A substitutional Ca impurity at the Ti site in AgTi2 in I4/mmm (1 of 18 replaced) was studied in r2SCAN+SOC, where its D(E) averaged from about 0.4 eV below to about 0.4 eV above EF equals 0.663 states/eV per atom.
Within AM05, a substitutional Pt impurity at the Au site in Zn3AuMg4 in R-3m (1 of 4 replaced) is found to have a D(E) averaged from about 0.4 eV below to about 0.4 eV above EF of 0.304 states/eV per atom.
A substitutional Zr impurity at the Ti site in V5Ti in C2/m (1 of 4 replaced) was studied in DFT-HSE06, where its D(E) averaged from about 0.4 eV below to about 0.4 eV above EF equals 0.912 states/eV per atom.
Within DFT-PBEsol, a substitutional O impurity at the N site in Zr4N in Pm-3m (1 of 8 replaced) is found to have a D(E) averaged from about 0.4 eV below to about 0.4 eV above EF of 0.837 states/eV per atom.
Within DFT-PBEsol, Al4Ga3AuBa2 in P-4m2 is found to have a D(E) averaged from about 0.4 eV below to about 0.4 eV above EF of 0.361 states/eV per atom.
cadmium germanium phosphide in Cm was studied in BEEF-vdW, where its D(E) averaged from about 0.4 eV below to about 0.4 eV above EF equals 0.246 states/eV per atom.
Within DFT-PBEsol, Ir9Ta2Zr in P4/mmm is found to have a D(E) averaged from about 0.4 eV below to about 0.4 eV above EF of 0.484 states/eV per atom.
A neutral Ni monovacancy (site 3 of 3) in Al6Ni5Pt in Cmmm (periodic cell with 36 atoms) was studied in DFT-PBEsol, where its D(E) averaged from about 0.4 eV below to about 0.4 eV above EF equals 0.415 states/eV per atom.
A neutral Co-on-Ir antisite (site 2 of 3) in WIr2Co in Amm2 (32-atom cell) was studied in DFT-PBEsol, where its D(E) averaged from about 0.4 eV below to about 0.4 eV above EF equals 0.691 states/eV per atom, its spin polarization ratio near the Fermi energy equals 0.95 %, its total spin moment per cell equals 4.21 μB and its maximum local spin moment equals 0.540 μB.
Within DFT-r2SCAN, a substitutional Mn impurity at the Ir site in CuNi6Ir in P4/mmm (1 of 4 replaced) is found to have a D(E) averaged from about 0.4 eV below to about 0.4 eV above EF of 0.966 states/eV per atom, a spin polarization ratio near the Fermi energy of -52.84 %, a total spin moment per cell of 23.12 μB and a maximum local spin moment of 3.740 μB.
NiPt2Co2Fe11 in Pmm2 was studied in DFT-PBEsol, where its D(E) averaged from about 0.4 eV below to about 0.4 eV above EF equals 0.900 states/eV per atom, its spin polarization ratio near the Fermi energy equals -51.61 % and its maximum local spin moment equals 2.786 μB.
Within HISS+SOC, a substitutional Hf impurity at the Nb site in Mo2Nb2C3 in C2/m (1 of 8 replaced) is found to have a D(E) averaged from about 0.4 eV below to about 0.4 eV above EF of 0.299 states/eV per atom.
Within GAM, Co3Si in P63/mmc is found to have a D(E) averaged from about 0.4 eV below to about 0.4 eV above EF of 1.516 states/eV per atom.
A substitutional Pb impurity at the Al site (next to 1 Au and 3 Ge) in Al4AuCaGe2 in R-3m (1 of 16 replaced) was studied in DFT-r2SCAN, where its D(E) averaged from about 0.4 eV below to about 0.4 eV above EF equals 0.170 states/eV per atom.
In4GaAlSb6 in C2 was studied in HISS, where its D(E) averaged from about 0.4 eV below to about 0.4 eV above EF equals 0.326 states/eV per atom.
A substitutional Cu impurity at the Co site in Al2AgCo in I-4m2 (1 of 9 replaced) was studied in DFT (LDA), where its D(E) averaged from about 0.4 eV below to about 0.4 eV above EF equals 0.396 states/eV per atom.